Sc₂Se₃ in R-3, No. 148 by r2SCAN -> me* 1.09 mₑ
RbCrTe₂ in C2/c, No. 15 by r2SCAN (remark: doubtful) -> me* 1.24 mₑ
Sn2BiNbO6 in R3, +3% uniaxial strain along [11-20] by HSE06 (remark: doubtful) -> me* 1.01 mₑ
C₁₀H₄N₂S₂ in P-1, No. 2, -0.5% equibiaxial strain in (010) by rVV10 (remark: doubtful) -> me* 2.02 mₑ
SrCaTi₄O₁₀ in P1, No. 1, -1% equibiaxial strain in (100) by r2SCAN (remark: doubtful) -> me* 1.24 mₑ
Kr in P6₃/mmc, No. 194, 0.5 GPa by rVV10 -> me* 0.41 mₑ [lab value: Kr (solid, Fm-3m) at ambient pressure: electron mass 0.5 m_e (from Wannier series of methyl iodide impurity, impurity absorption spectra)]
orthorhombic CsPbBr₃ in Pnma, No. 62, -1.5% equibiaxial strain in (010) by PBEsol -> me* 0.60 mₑ
Rb3K2LiBi2 in R-3m by HSE06 -> me* 0.11 mₑ
CuMnO₂ in P-1, No. 2, -2% equibiaxial strain in (001) by r2SCAN -> me* 0.97 mₑ
K₂PbHfSe₄ in P2/m, No. 10 by r2SCAN (remark: doubtful) -> me* 0.59 mₑ
C₃H₁₂GaN in R3m, No. 160, 6 GPa by rVV10 (remark: doubtful) -> me* 1.64 mₑ
PbSnS2 in Amm2, +1% biaxial strain in the (001) plane, other dimensions held by rVV10 -> me* 0.16 mₑ